DFT results

* La₂CaGeBr₄ (P3̄m1), gap: G0W0, wavelength: 1064, thickness: 500: derived from G0W0@r²SCAN calculated G0W0 band gap 0.78 eV
* Mg₂Ca₂GeSi (P4mm): derived from G0W0@r²SCAN calculated G0W0 band gap 0.62 eV
* SnBa₃H₂ (Cmcm), gap: G0W0, wavelength: 1064, thickness: 500: derived from G0W0@r²SCAN calculated G0W0 band gap 0.56 eV
* InLaO₂ (R3̄m): derived from G0W0@r²SCAN calculated G0W0 band gap 2.36 eV
* Ge₂TeSe (R3̄m), gap: G0W0, wavelength: 1064, thickness: 500: derived from G0W0@r²SCAN calculated G0W0 band gap 0.48 eV